First-principles data

According to r2SCAN+D3(BJ), Mg2PN3 (Cmc21) has a direction-averaged optical dielectric constant of 3.954 and a directionally averaged long-wavelength refractive index of 1.988.
According to DFT-PBEsol, potassium niobate (KNbO3) (R-3) has a direction-averaged optical dielectric constant of 3.853, a directionally averaged long-wavelength refractive index of 1.963 and a double refraction (ne − no) of -0.353. Measurements on KNbO3 (Amm2) find an electronic permittivity of 4.69, a refractive index of 2.3 and a size of the birefringence of 0.1478 (single crystal).
According to DFT-PBEsol, SrCaBi2O6 (R3) has a direction-averaged optical dielectric constant of 5.138, a directionally averaged long-wavelength refractive index of 2.267 and a double refraction (ne − no) of 0.005.
At the r2SCAN+D4 level, MgCdSe2 (P-4m2) shows a direction-averaged optical dielectric constant of 5.204 and a directionally averaged long-wavelength refractive index of 2.281.
At the DFT-r2SCAN level, Mg2Zn2STeSe2 (Pmm2) shows a direction-averaged optical dielectric constant of 5.405 and a directionally averaged long-wavelength refractive index of 2.325.
At the DFT-PBEsol level, MgCd4S2Se3 (R3m) (-1.5% uniaxial strain along [0001]) (remark: doubtful) shows a direction-averaged optical dielectric constant of 6.697 and a directionally averaged long-wavelength refractive index of 2.588.
According to DFT-r2SCAN, Tl4AgBr3I2 (C2/m) (on the lattice of Tl4InBr3I2) has a direction-averaged optical dielectric constant of 4.577 and a directionally averaged long-wavelength refractive index of 2.139.
At the DFT-r2SCAN level, KSnBr3 (R3c) shows a direction-averaged optical dielectric constant of 3.673 and a directionally averaged long-wavelength refractive index of 1.916.